| Crystal | Symmetry | System | Method | Remark | Result |
|---|---|---|---|---|---|
| cubic RbKNaSb | F-43m, no. 216 | - | WC | - | hole conductivity effective mass (directional harmonic mean) 0.256 mₑ; polycrystalline shear modulus in the Voigt-Reuss-Hill approximation 9.12 GPa; E_Hill 23.02 GPa; elastic modulus C11 25.85 GPa; elastic modulus C12 11.27 GPa |
| tetragonal Y2VAsO8 | I-4m2, no. 119 | - | DFT-PBEsol | - | hole conductivity effective mass (directional harmonic mean) 3.572 mₑ |
| rhombohedral CdCl2 | R-3m, no. 166 | - | GLLB-SC | doubtful | hole conductivity effective mass (directional harmonic mean) 1.442 mₑ |
| orthorhombic Ca2PtO4 | Pbam, no. 55 | - | DFT (LDA) | doubtful | hole conductivity effective mass (directional harmonic mean) 2.028 mₑ |
| InRhF6 | C2/m | sheet, 2 layers | rVV10 | doubtful | hole conductivity effective mass (directional harmonic mean) 5.895 mₑ |
| RbScGeBr6 | P312 | - | DFT (LDA) | doubtful | hole conductivity effective mass (directional harmonic mean) 4.844 mₑ |
| triclinic Y3CuO6 | P-1, no. 2 | - | DFT-PBEsol | doubtful | hole conductivity effective mass (directional harmonic mean) 1.365 mₑ |
| monoclinic HfZrTiPtS8 | P2/m, no. 10 | - | GFN1-xTB (tight binding) | - | hole conductivity effective mass (directional harmonic mean) 1.562 mₑ |
| Ca2Ti2SnO8 | C2/m | - | vdW-DF2 | - | hole conductivity effective mass (directional harmonic mean) 2.561 mₑ |
| monoclinic Pb4Cd3TeS2Se4 | Cm, no. 8 | - | DFT-PBEsol | - | hole conductivity effective mass (directional harmonic mean) 0.270 mₑ |
| alpha-SnSe | - | 2D sheet, 2 layers | MS2 | - | hole conductivity effective mass (directional harmonic mean) 0.234 mₑ |
| orthorhombic Ga3AlAs4 | Fmm2, no. 42 | - | hybrid DFT (HSE06) | - | hole conductivity effective mass (directional harmonic mean) 0.166 mₑ |
| Mo2SSe2Te | Cm | - | r²SCAN+D3(BJ) | - | hole conductivity effective mass (directional harmonic mean) 1.062 mₑ |
| monoclinic Sb3AsS6 | P21/m, no. 11 | - | rVV10 | doubtful: the gap is so narrow that the bands may be inverted | hole conductivity effective mass (directional harmonic mean) 0.615 mₑ |
| monoclinic Al5P4Sb | Cm, no. 8 | - | DFT-PBEsol | - | hole conductivity effective mass (directional harmonic mean) 0.339 mₑ; polycrystalline shear modulus in the Voigt-Reuss-Hill approximation 41.38 GPa; E_Hill 105.5 GPa; Voigt-Reuss-Hill Poisson ratio ν_VRH 0.275; HV (empirical estimate) 6.248 GPa |
| monoclinic BiSbSeTe2 | Cm, no. 8 | - | r²SCAN+D4 | - | hole conductivity effective mass (directional harmonic mean) 0.140 mₑ |
| orthorhombic ZrF4 | Ccce, no. 68 | 2D sheet, 2 layers | r²SCAN+D3(BJ)-ATM | - | hole conductivity effective mass (directional harmonic mean) 2.134 mₑ |
| Ba2BiSb3O8 | Cm | - | r²SCAN+D3(BJ) | doubtful | hole conductivity effective mass (directional harmonic mean) 1.701 mₑ |
| AgZnPO4 | I-4 | - | SCAN+rVV10 | doubtful | hole conductivity effective mass (directional harmonic mean) 4.290 mₑ |
| monoclinic TiRuO3 | P21/m, no. 11 | - | PBEsol+U | doubtful | hole conductivity effective mass (directional harmonic mean) 6.551 mₑ |
| trigonal LiRhSe2 | P-3m1, no. 164 | - | N12 | - | hole conductivity effective mass (directional harmonic mean) 0.609 mₑ; polycrystalline shear modulus in the Voigt-Reuss-Hill approximation 35.40 GPa; E_Hill 89.25 GPa; elastic modulus C11 142.0 GPa; elastic modulus C12 50.62 GPa |
| triclinic Zn4Al3InN4O4 | P1, no. 1 | - | DFT (r2SCAN) | - | hole conductivity effective mass (directional harmonic mean) 1.627 mₑ; 50th-percentile optical transition energy 8.541 eV; energy relative to the composition-weighted average of ZnAlNO and ZnInNO in their Pca21 forms 16.27 meV atom⁻¹ |
| SrCaU2O8 | P2/m | - | HISS+SOC | doubtful | hole conductivity effective mass (directional harmonic mean) 2.593 mₑ |
| Mg2Sn3O8 | C2/m | - | AK13 | doubtful | hole conductivity effective mass (directional harmonic mean) 2.592 mₑ |